formula; case; functional; remark; result
dissociative step CoF → Co + F with all species adsorbed on Co/Si-terminated CoSi(100); -; harmonic transition-state theory on RPBE//rev-vdW-DF2; the saddle has no imaginary mode on a rigid slab; "lg(k_fwd/s⁻¹) at 200 °C 8.4; lg(k_fwd/s⁻¹) at 300 °C 9.2; lg(k_fwd/s⁻¹) at 400 °C 9.8; base-10 logarithm of the per-site reverse rate constant in s⁻¹ at 300 °C and unit coverages 8.4"
gaseous Zr(OH)3; name: trihydroxozirconium; binary-encounter-Bethe (BEB) theory on Hartree-Fock orbitals with an ωB97M-V threshold; "not checked against measurements; Hartree-Fock's electronic state may differ from DFT's"; "maximum total electron-impact ionization cross section 9.88 Å²; electron energy at the ionization cross section maximum 86 eV"